First-principles data

Formula & Space group & System & Theory & Remark & Result \\
\hline
wurtzite gallium nitride & - & Cr at the Ga position (CrGa), charge 0, spin 3/2, about C1 symmetry, nucleus: Ga with 4 N at 1.92 to 1.95 Å, 3.23 Å from the atom with the most spin & HSE06 & - & ⁶⁹Ga quadrupolar coupling constant C$_{Q}$ 3.17 MHz; η$_{EFG}$ 0.88; Voronoi atomic spin population ρ 0.014 electrons; atomic s spin population ρ$_{s}$ (PAW sphere) 0.004 electrons; p contribution to the site's PAW-sphere spin magnetisation 0.005 electrons; N$_{d}$↑ − N$_{d}$↓ in the atom's PAW sphere 0.003 electrons \\
IGZO & P2/m & oxygen–indium divacancy (VO–VIn), Ga and Zn ordered in rows, charge 0, spin 1/2, on the In site with 6 O at a mean 2.19 Å and the O site with 3 In and 1 Zn at a mean 2.12 Å, about Cs symmetry, nucleus: Ga with 5 O at 1.87 to 2.17 Å, 4.81 Å from the atom with the most spin, mean of 2 alike & PBEsol on HSE06 geometries & - & ⁶⁹Ga quadrupolar coupling constant C$_{Q}$ 7.49 MHz; Voronoi atomic spin population ρ 0.000 electrons \\
monoclinic gallium oxide & - & C in an interstitial position (C$_{i}$), charge +3, spin 1/2, about Cs symmetry, nucleus: Ga with 6 O at 1.87 to 2.16 Å, 2.56 Å from the atom with the most spin & PBEsol on HSE06 geometries & this charge is never the stable one; the sign means little, as η is near 1 & ⁶⁹Ga quadrupolar coupling constant C$_{Q}$ 21.3 MHz \\